We ran DFT-HSE06 on SrCaSn intermetallic in Pnma, no. 62 and found that its theoretical least direct gap is 0.67 eV. When KSiBO4 in P63 is calculated with DFT-HSE06, the theoretical least direct gap is 7.40 eV. When α-caesium lead chloride is calculated with DFT-HSE06, the theoretical least direct gap is 2.65 eV. When Sr3Ga2O5I2 in I4/mmm, no. 139 is calculated with DFT-HSE06, the theoretical least direct gap is 2.40 eV. When TlSrF5 in C2/c is calculated with DFT-HSE06, the theoretical least direct gap is 5.01 eV. When La3O4I in P4/mmm, no. 123 is calculated with DFT-HSE06, the theoretical least direct gap is 3.97 eV. When Na3MoO3N in Pmn21, no. 31 is calculated with DFT-HSE06, the theoretical least direct gap is 5.15 eV. We ran DFT-HSE06 on ThTeCl2 in P21/m and found that its theoretical least direct gap is 2.41 eV. We ran DFT-HSE06 on SrBe2N2 in I4/mcm and found that its theoretical least direct gap is 3.25 eV. Experiment gives HgGa2S4 (I-4) a smallest direct gap of 2.84 eV (thiogallate, 300 K, optical). We ran DFT-HSE06 on defect chalcopyrite mercury gallium sulfide in I-4, no. 82 and found that its theoretical least direct gap is 2.66 eV. We ran DFT-HSE06 on Li2PbF6 (lithium hexafluoroplumbate(IV)) in P-31m, no. 162 and found that its theoretical least direct gap is 5.45 eV. When Cs2CdSnO4 (cesium cadmium tin oxide) in I-4, no. 82 is calculated with DFT-HSE06, the theoretical least direct gap is 3.38 eV.